Computed values

## copper vanadium fluoride (CuV2F12), O on the F site (site 6 of 6) in a sheet, x_O = 8.33%
DFT (PBEsol) results
remark: doubtful
theoretical largest energy gap near the Fermi level: 0.826 eV

## rhombohedral Ca2SbAt [R-3m], neutral At vacancy, 28-atom host supercell
hybrid DFT (HSE06) results
theoretical largest energy gap near the Fermi level: 0.624 eV
theoretical HOMO-LUMO energy gap ΔE_HL: 0.426 eV
net μ_spin per cell: 1 Bohr magnetons
largest single-site spin moment (m_max): 0.012 Bohr magnetons